crystal  case  functional  remark  result
acetic acid adsorbed on β-Si3N4(0001) with 6.0 Si-H and 6.0 NH per nm²  molecular adsorbate, areal density 0.67 nm⁻²  r2SCAN+rVV10  -  Bader charge on the adsorbate (net, positive for electron loss) -0.02 e; vacuum level shift ΔE$_{vac}$ due to adsorption -0.31 eV
CHF$_{3}$ adsorbed on GaN(0001) with NH$_{2}$ on 3/4 of the top Ga atoms and NH$_{3}$ on the remaining 1/4  molecular adsorbate, areal density 0.95 nm⁻²  r2SCAN+rVV10  the slab has an unscreened polarization field  Bader charge on the adsorbate (net, positive for electron loss) -0.02 e; vacuum level shift ΔE$_{vac}$ due to adsorption 0.37 eV
Al(CH$_{3}$)$_{3}$/Rh(211) with 1.7 acac nm⁻² preadsorbed  1.78 nm² cell, acac: acetylacetonate  rev-vdW-DF2  an adsorbed state may be short-lived; it may split as it lands  Bader charge on the adsorbate (net) 0.77 e; change in work function due to adsorption -0.14 eV; highest harmonic wavenumber of the adsorbate 3048 1/cm
SiH$_{2}$CH$_{3}$ adsorbed on silicon-terminated IrSi(011) (lattice axes b < a < c) with a precoverage of 8.9 Cl per nm²  surface cell area 1.57 nm²  rev-vdW-DF2  -  Bader charge on the adsorbate (net) 0.61 e; change in work function due to adsorption -0.24 eV; highest harmonic wavenumber of the adsorbate 3080 1/cm
SiHCl3 adsorbed on Si-terminated PtSi(011) (axes b < a < c) precovered with 3.8 CH3 per nm²  surface cell area 1.58 nm²  rev-vdW-DF2  -  Bader charge on the adsorbate (net) -0.05 e; change in work function due to adsorption 0.20 eV; highest harmonic wavenumber of the adsorbate 2200 1/cm
SiH$_{3}$SiH$_{2}$SiH$_{2}$/Si-terminated CoSi$_{2}$(111) with an Cl precoverage of 9.0 nm⁻²  surface cell area 1.12 nm²  rev-vdW-DF2  the surface itself rearranges; the layer rearranges into a higher form than its reference, and a lower one may exist; may include a further rebuilding of the surface  Bader charge on the adsorbate (net) 0.12 e; change in work function due to adsorption -0.39 eV; highest harmonic wavenumber of the adsorbate 2190 1/cm
OH adsorbed on bare amorphous HfO2  coverage 0.84 per nm², intact  r2SCAN+rVV10  one small patch, and a learned potential made the glass  Bader charge on the adsorbate (net, positive for electron loss) -0.61 e; vacuum level shift ΔE$_{vac}$ due to adsorption 0.33 eV; magnitude of the net Hirshfeld spin moment on the adsorbate 0.00 Bohr magnetons
SiCl$_{4}$ adsorbed on the PF$_{3}$-precovered Si-terminated NiSi$_{2}$(111) surface (1.7 PF$_{3}$/nm²)  surface cell area 1.15 nm²  rev-vdW-DF2  -  Bader charge on the adsorbate (net) -0.05 e; change in work function due to adsorption 0.01 eV; highest harmonic wavenumber of the adsorbate 590 1/cm
surface-bound CCHCHCC on silicon-terminated Mo$_{5}$Si$_{3}$(110)  -  rev-vdW-DF2  -  Bader charge on the adsorbate (net) -1.86 e; ΔWF on adsorption, 1.01 nm² per adsorbate -0.51 eV; highest harmonic wavenumber of the adsorbate 3078 1/cm
MoO$_{2}$I$_{2}$ adsorbed on H-precovered Mo(321) with 10.8 H atoms per nm²  surface cell area 1.11 nm²  rev-vdW-DF2  the layer rearranges into a higher form than its reference, and a lower one may exist; it may split as it lands  Bader charge on the adsorbate (net) -1.88 e; change in work function due to adsorption -0.42 eV; highest harmonic wavenumber of the adsorbate 520 1/cm
adsorbed I on CH$_{2}$CHCH$_{2}$-precovered (2.9 nm⁻²) Ni-terminated δ-Ni$_{2}$Si(100) (cell axes ordered b < a < c)  surface cell area 1.05 nm²  rev-vdW-DF2  the layer rearranges into a higher form than its reference, and a lower one may exist  Bader charge on the adsorbate (net) -0.31 e; change in work function due to adsorption 0.19 eV; highest harmonic wavenumber of the adsorbate 117 1/cm
PH3 adsorbed on Ge(111), with one Cl on each top Ge atom  coverage 0.80 per nm², intact  r2SCAN+rVV10  -  Bader charge on the adsorbate (net, positive for electron loss) 0.01 e; vacuum level shift ΔE$_{vac}$ due to adsorption 0.00 eV
SiH3SiH2SiH2 adsorbed on Co/Si-terminated CoSi(100) precovered with 3.4 CO per nm²  1.17 nm² cell  rev-vdW-DF2  an adsorbate has partly split  Bader charge on the adsorbate (net) 0.42 e; change in work function due to adsorption -0.20 eV; highest harmonic wavenumber of the adsorbate 2163 1/cm
AlCl2F adsorbed on the F-precovered (11.7 nm⁻²), Al/Ir-terminated IrAl(110) surface  slab cell with a surface area of 1.02 nm²  rev-vdW-DF2  the surface itself rearranges; an adsorbed state may be short-lived; the layer has a lower arrangement that the search missed; may include a further rebuilding of the surface  Bader charge on the adsorbate (net) -0.11 e; change in work function due to adsorption -0.57 eV; highest harmonic wavenumber of the adsorbate 568 1/cm
triethylaluminum adsorbed on the bare copper (100) surface  molecular adsorbate, areal density 0.99 nm⁻²  r2SCAN+rVV10  -  Bader charge on the adsorbate (net, positive for electron loss) 0.12 e; adsorbate-induced work function change -0.60 eV
SiH2(NHtBu)2 adsorbed on Si(110), with one H on each top Si atom  molecular adsorbate, areal density 0.60 nm⁻²  r2SCAN+rVV10  -  Bader charge on the adsorbate (net, positive for electron loss) -0.01 e; vacuum level shift ΔE$_{vac}$ due to adsorption -0.12 eV